PBE0-D3(BJ)//ωB97X-D3(BJ) predicts that the gas-phase dissociation RhCp(NCMe) → Rh(NCMe) + Cp (NCMe: acetonitrile) (remark: not checked against measurements) has a 0 K bond dissociation energy of 3.46 eV.